{"compound": "FeRb₂Te₃O₁₂", "space_group": "R3̄m", "method": "r²SCAN", "average QTAIM charge of Rb [e]": 0.91, "average QTAIM charge of Fe [e]": 2.02, "average QTAIM charge of Te [e]": 3.47, "average QTAIM charge of O [e]": -1.19}
{"compound": "YZr3N4", "space_group": "Pm-3m", "method": "r²SCAN", "average QTAIM charge of Y [e]": 1.85, "average QTAIM charge of Zr [e]": 2.01, "average QTAIM charge of N [e]": -1.97}